Computed values

## Fe$_4$Ti$_2$O$_9$ in P1
r²SCAN+U results
volumetric mass density: 4.90 g/cm³
formation energy ΔE$_{cp}$ relative to the most competing phases: 7 meV atom⁻¹

## K$_3$BiTe$_3$ in P2$_1$3
r²SCAN+rVV10 results
volumetric mass density: 4.33 g/cm³
formation energy ΔE$_{cp}$ relative to the most competing phases: -14 meV atom⁻¹
cohesive energy per atom: 2.77 eV per atom

## lutetium nickelate perovskite in P2$_1$/c
r²SCAN+U results
volumetric mass density: 9.10 g/cm³
formation energy ΔE$_{cp}$ relative to the most competing phases: -5 meV atom⁻¹

## CsPtGe in P6$_3$/mmc
r2SCAN results
volumetric mass density: 7.24 g/cm³
formation energy ΔE$_{cp}$ relative to the most competing phases: 133 meV atom⁻¹
cohesive energy per atom: 3.75 eV per atom
density of states at the Fermi energy: 0.68 per eV per atom

## Mn$_5$Al in Cmmm
r2SCAN results
volumetric mass density: 6.03 g/cm³
formation energy ΔE$_{cp}$ relative to the most competing phases: 25 meV atom⁻¹
cohesive energy per atom: 3.39 eV per atom
density of states at the Fermi energy: 0.65 per eV per atom

## Sr$_7$Mg$_{16}$HgO$_{24}$ in Fmmm, ISPIN = 1
PBE0 results
volumetric mass density: 4.53 g/cm³

## Ba$_{24}$W$_6$TcSbO$_{48}$ in Fm-3m, ISPIN = 1
HSE06 results
volumetric mass density: 6.48 g/cm³

## BaPbBi$_4$Nb$_4$O$_{18}$ in Amm2
HSE06 results
volumetric mass density: 7.59 g/cm³
formation energy ΔE$_{cp}$ relative to the most competing phases: 5 meV atom⁻¹